First-principles data

When rock-salt CaS (ε_biax = +2.4% in the (111) plane, all other strains zero) is calculated with GW (G₀W₀@PBE), the calculated electronic band gap is 4.2 eV. Measurements on unstrained CaS (Fm-3m) find a band gap of 4.41 eV. We ran r2SCAN0 on YLuSc2O6 (P-6m2) (on the lattice of LaYSc2O6) and found that its calculated electronic band gap is 5.8 eV. We ran HSE06+D3(BJ) on Ga₂AlPAs₂ (#6) and found that its calculated electronic band gap is 2.1 eV. We ran HSE06 on MnSe (#166) (under biaxial strain of -2% in the (0001) plane) and found that its calculated electronic band gap is 2.2 eV. Experimentally, unstrained MnSe (NaCl type, Fm-3m) has a band gap of 2.5 eV.